Simulation summary

Crystal & Symmetry & System & Theory & Remark & Result & expt. \\
\hline
orthorhombic lithium niobate (LiNbO$_{3}$) & Pna2$_{1}$ & - & DFT-PBEsol & doubtful & hole mass (harmonic mean over directions) 4.553 m_e & - \\
orthorhombic KBiSn$_{2}$O$_{6}$ & Amm2 & +1% uniaxial strain along [010] & DFT-PBE & - & hole mass (harmonic mean over directions) 1.652 m_e; energy relative to the unstrained cell 0.691 meV/atom; uniaxial stress, positive in tension 1.724 GPa & - \\
monoclinic TaVNb$_{2}$O$_{10}$ & Cm & - & DFT-PBEsol & - & hole mass (harmonic mean over directions) 2.884 m_e & - \\
TiSi3O8 & C2/m & on the lattice of GeSi3O8 & DFT-r2SCAN & - & hole mass (harmonic mean over directions) 1.407 m_e & - \\
14H-silicon carbide & P3m1 & -1.5% biaxial strain in the (10-10) plane & DFT-PBEsol & - & hole mass (harmonic mean over directions) 0.704 m_e; energy relative to the unstrained cell 8.879 meV/atom; mean in-plane stress, positive in tension -8.596 GPa & unstrained SiC (phase not stated): hole mass 1 m_e \\
monoclinic Zn$_{2}$GeSiN$_{4}$ & P2$_{1}$ & +4.5% shear strain between [001] and [010] & DFT-PBE & doubtful & hole mass (harmonic mean over directions) 0.753 m_e & - \\
vacancy-ordered double perovskite cesium hexachlorostannate & Fm-3m & - & DFT-PBEsol & doubtful & hole mass (harmonic mean over directions) 1.660 m_e & - \\
Al$_{4}$TeSe$_{2}$S & - & two-dimensional crystal & GLLB-SC & - & hole mass (harmonic mean over directions) 0.266 m_e & - \\
rhombohedral lithium bismuthate (LiBiO$_{3}$) & R-3c & - & DFT-PBE & doubtful & hole mass (harmonic mean over directions) 2.927 m_e & - \\
NbMo2ReS8 & - & sheet, +2% biaxial strain in its plane & GFN1-xTB (tight binding) & doubtful: the gap is so narrow that the bands may be inverted & hole mass (harmonic mean over directions) 1.596 m_e & - \\
monoclinic ordered Sc$_{0.5}$Ga$_{0.5}$N & C2/m & - & DFT-PBE & doubtful & hole mass (harmonic mean over directions) 0.383 m_e & - \\
GeSi2 & C2/m & +1.5% uniaxial strain along [100] & DFT-r2SCAN & - & hole mass (harmonic mean over directions) 0.191 m_e & - \\